Calculated properties

Pca2₁ Hf0.75Zr0.25O2 with an uncompensated oxygen-vacancy concentration of 3.12% of the O sublattice, stress-free, one quasi-random Hf24Zr8O62 cell, single domain, axis 1 the long one and 3 along the polarization as counted from fluorite by GGA-PBEsol (remark: not checked against measurements) → piezoelectric constant d33 -3.6 pm/V, piezoelectric constant d31 -1.8 pm/V, piezoelectric constant d32 -2.0 pm/V, piezoelectric constant d15 -2.3 pm/V, piezoelectric constant d24 7.9 pm/V, piezoelectric constant d33,f of a clamped film (along c) -4.91 pm/V
gaseous Nb(SH)5, name: pentakis(sulfanyl)niobium by ωB97M-V//ωB97X-D3(BJ) → S 3p share of the orbital emptied by vertical ionization 97 %, root-mean-square radius of the orbital emptied by vertical ionization 2.3 Å
molybdenum (#229), Ta substituting for Mo at the unstable stacking fault for 1/2[11-1] slip on (112) by r²SCAN (remark: not checked against measurements) → segregation energy (on the site nearest the fault plane, negative if bound) 0.090 eV, segregation energy (on the lowest site near the fault, negative if bound) 0.050 eV
ordered Ga0.125Al0.875N (#8), Na atom occupying an Al lattice site, an ordered alloy, on the 2a site with 4 N neighbours at a mean 1.90 Å by HSE (remark: a lower state may be missing) → zero phonon line (electron capture at charge -1) 3.41 eV, relaxation energy (electron capture at charge -1) 0.77 eV, mean phonon energy (electron capture at charge -1) 74 meV, lower bound on the Huang Rhys factor (electron capture at charge -1) 10.4, classical barrier to nonradiative capture (electron capture at charge -1) 2.29 eV, emission peak if radiative (electron capture at charge -1) 2.65 eV
alpha-aluminum oxide (#167), interstitial Ru, net spin 0 μB at charge +2 and 1 μB at charge +1 by HSE (remark: such barriers missed their lab check, and real ones can be far lower) → Marcus capture barrier (electron capture at charge +2) 0.14 eV, classical capture barrier from the configuration-coordinate curves (hole capture at charge +1) 2.35 eV, Marcus capture barrier (hole capture at charge +1) 1.90 eV
ordered Hf0.5Zr0.5O2 (#2), Cr atom occupying a Zr lattice site, an ordered alloy by HSE (remark: less sure for a partly filled d or f shell; the host's gap may be too narrow; this method missed its lab check) → transition level above valence band (-1/-2) 4.51 eV, transition level below conduction band (-1/-2) 0.94 eV
Cu segregant at the Ti-terminated Rh(111)/TiN(111) coincidence interface, one solute atom per 1.00 nm², matched at 16:13 surface cells, rotated by 13.9°, TiN strained by -0.4% and -0.4% by RPBE (remark: not checked against measurements; an idealized interface, with no sites tried inside the TiN) → segregation energy from a substitutional site in bulk Rh (negative if bound) (most stable site) -0.17 eV
amorphous In-Ga-Zn oxide (In:Ga:Zn = 5:1:6), Ga atom (bonded to 4 O; 3.84 Å from the defect) at interstitial H (charge -1; as H on metal; nearest metals Zn at 1.7 Å, Zn at 1.7 Å, Zn at 1.8 Å, In at 2.9 Å and Zn at 3.3 Å) by r²SCAN (remark: such values missed their lab check; a learned potential made the glass; usually not the lowest form at this charge; includes a lasting rearrangement of the glass) → quadrupole coupling C_Q of ⁷¹Ga 8.4 MHz, field-gradient asymmetry η 0.29
adsorbate-free anatase TiO2(101), ordered monolayer of the carboxylic acid C19H38O2 (R-COOH → RCOO* + H*, R = octadecyl, H* on a surface anion), 5.17 molecules per nm², 2 per cell by rev-vdW-DF2 → number of gauche bonds in the tails 0 per cell, mean number of bonds to the surface 1 per molecule, mean bond length from the molecule's O to the surface's Ti 1.96 Å
gas-phase reaction Si(NEt2)(OMe)3 → Si(NHEt)(OMe)3 + C2H4 by transition-state theory on ωB97M-V//PBE0-D3(BJ) (remark: not checked against measurements) → log10 of the high-pressure rate constant in s⁻¹ (200 °C) -18.8, log10 of the high-pressure rate constant in s⁻¹ (300 °C) -13.2, log10 of the high-pressure rate constant in s⁻¹ (400 °C) -9.2
non-crystalline In-Zn oxide of metal composition In:Zn = 1:1, O atom (bonded to 2 In and 2 Zn at 1.87 to 2.40 Å), defect-free, quenched sample 1 by r²SCAN (remark: such values missed their lab check; a learned potential made the glass) → quadrupole coupling C_Q of ¹⁷O -1.87 MHz, field-gradient asymmetry η 0.84
gas-phase dissociative ionization e⁻ + MoCl2(NCMe)2 → MoCl2(NCMe)⁺ (rearranged) + MeCN + 2 e⁻, NCMe: acetonitrile by ωB97M-V//ωB97X-D3(BJ) (remark: not checked against measurements) → thermochemical threshold energy at 0 K 8.17 eV